We ran GGA-PBEsol on CrAs2 in Pnnm (spins 90° spiral) and found that its total magnetic moment per atom is 0.00 μB per atom. When SbSe in Imm2 (-3% biaxial strain in the (010) plane) is calculated with HSE06+D3(BJ) (remark: doubtful: the k-mesh, or the interpolation on it, may be too coarse), the density of states within about 0.2 eV of the Fermi energy is 0.041 states/eV per atom. We ran r²SCAN on Ti6Y2N in P-3m1 (at 4.5 GPa) and found that its relative change in volume ΔV/V_0 is -4.926 %. We ran GGA-PBEsol on Be2HgZn2Te5 in I-4m2 and found that its elastic stiffness coefficient c13 is 41.15 GPa, its elastic stiffness coefficient c33 is 78.52 GPa, its elastic stiffness coefficient c44 is 31.63 GPa, its Poisson's ratio (Voigt–Reuss–Hill average) is 0.292, its polycrystalline longitudinal sound velocity is 3.747 km s⁻¹ and its v_t (polycrystal) is 2.032 km s⁻¹. When MnCu14Al in P4/mmm is calculated with SevenNet-l3i5 (machine-learned potential), the elastic stiffness coefficient c44 is 56.23 GPa, the Poisson's ratio (Voigt–Reuss–Hill average) is 0.389, the polycrystalline longitudinal sound velocity is 4.881 km s⁻¹, the v_t (polycrystal) is 2.084 km s⁻¹ and the θ_D from the mean sound velocity is 304.8 K. We ran optB86b-vdW on La2AgPb in Fm-3m (remark: without LO-TO splitting) and found that its highest Γ-point phonon frequency is 114 cm-1. When Ag2Hg2TiS4 in I-42m is calculated with PET-OMat-S (machine-learned potential), the lowest ω_opt(Γ) (< 0 if imaginary) is -55.24 cm-1. We ran DFT-LDA on UPt in Cmcm (+3.6% biaxial strain in the (001) plane, other dimensions held) (remark: doubtful: a label or description may not fit the structure that was computed) and found that its max. atomic spin moment m_s is 0.942 μ_B. We ran HSE on KYIn2I6 in R3 and found that its computed band gap E_g is 3.35 eV. When LaSeH in P-6m2 is calculated with MACE-MPA-0+D3(BJ) (machine-learned potential), the lowest ω_opt(Γ) (< 0 if imaginary) is 141.7 cm-1. When a nanosheet of GeSeTe is calculated with r²SCAN, the density of states within about 0.2 eV of the Fermi energy is 0.440 states/eV per atom. When M-carbon (C) is calculated with GFN1-xTB (tight binding), the computed band gap E_g is 5.48 eV. When C (phase not stated) is measured, the band gap is 5.5 eV (293 K, insulating carbon).